DFT results

With hybrid DFT (HSE06), we obtain for Ti2TaSi6 (space group C222) a theoretical bandgap of 0.0 eV.

Calculations on Pd5SiAs (space group P4/mmm) with PBEsol+DMFT yield a maximum dynamically screened moment of a d shell in the paramagnetic state of 0.020 Bohr magnetons, a maximum instantaneous local moment of a d shell of 0.752 Bohr magnetons and a mass enhancement m*/m of 1.034.

With MACE-MPA-0 (machine-learned potential), we obtain for Sr2CdO3 (space group Immm) (remark: without LO-TO splitting) an ω_max(Γ) of 592 cm-1.

With WC, we obtain for CaNbP (space group P4/nmm) a theoretical bandgap of 0.0 eV.

With DFT (r2SCAN), we obtain for CaLaZn3In (space group P3m1) a formation enthalpy of -0.4 eV/atom.

With hybrid DFT (HSE06), we obtain for Mg2YSi2 (space group P4/mmm) (+0.8% biaxial strain in the (001) plane) a density of electronic states g(E) within roughly 0.2 eV on either side of the Fermi level of 0.261 states/eV per atom, an elastic strain energy of 1.374 meV atom⁻¹ and a direction-averaged in-plane stress σip (positive for tension) of 1.380 GPa.

With DFT-PBEsol, we obtain for W2RuPt (space group P4/mmm) a B0 of 336 GPa.

With hybrid DFT (HSE06), we obtain for Sr2AgCd (space group Amm2) a lowest Γ-point phonon frequency excluding acoustic modes (imaginary reported as negative) of 68.47 cm-1.

Calculations on ordered AlAs0.2Sb0.8 (space group I-4m2) with HISS+SOC yield a theoretical bandgap of 1.6 eV.

Calculations on EuSnSeTe (space group R-3m) with DFT (r2SCAN) yield a mean atomic volume of 31 Å^3/atom.

Calculations on Mg4Al3GaAs4O4 (space group P1) with DFT (r2SCAN) (remark: without LO-TO splitting) yield an ω_max(Γ) of 608 cm-1.

With SevenNet-0+D3(BJ) (machine-learned potential), we obtain for Al2Sn4O11 (space group P-1) a mean atomic volume of 13 Å^3/atom.

Calculations on Ga8PAs3Sb4 (space group R3m) with PET-MAD-S 1.6 (machine-learned potential) yield an elastic modulus C44 of 32.85 GPa, a ν_VRH of 0.240, an empirically predicted hardness HV of 5.466 GPa, a polycrystalline longitudinal elastic wave velocity vl of 4.467 km/s, a vt (polycrystal) of 2.614 km/s and a θD from elastic constants of 293.2 K.

With DFT (LDA), we obtain for hexagonal MgB2 (+1.5% uniaxial strain along [11-20]) (remark: without LO-TO splitting) an ω_max(Γ) of 706 cm-1.

Calculations on Ba2GaAl (space group R3m) (+4.5% biaxial strain in the (0001) plane) with DFT-PBEsol yield a lowest Γ-point phonon frequency excluding acoustic modes (imaginary reported as negative) of 41.04 cm-1.

Calculations on MgWPd6 (space group P4/mmm) with DFT (r2SCAN) yield a mean atomic volume of 15 Å^3/atom.